DFT results

| Crystal | Functional | d(Zr-Cl) to the leaving ligand in the reactant [Å] | Overall Wiberg-Mayer bond order between the leaving ligand and the rest of the complex | Relaxed bond stiffness (inverse compliance) of the bond being cleaved [N/m] | Total Bader charge of the departing ligand in the reactant complex [e] | Vertical bond dissociation energy, electronic energy only [kJ/mol] |
|---|---|---|---|---|---|---|
| gas-phase reaction ZrCl2(NMe2)2 → ZrCl(NMe2)2 + Cl | PBE0-D3(BJ) | 2.387 | 0.86 | 196 | -0.69 | 530 |
| gas-phase reaction ZrCl3(OSiH3) → ZrCl2(OSiH3) + Cl | PBE0-D3(BJ) | 2.335 | 1.00 | 236 | -0.62 | 512 |
| the gas-phase reaction ZrCl3(OiPr) → ZrCl2(OiPr) + Cl | PBE0-D3(BJ) | 2.345 | 0.97 | 228 | -0.64 | 514 |
| gas-phase reaction ZrF2Cl2 → ZrF2Cl + Cl | PBE0-D3(BJ) | 2.332 | 1.01 | 244 | -0.62 | 512 |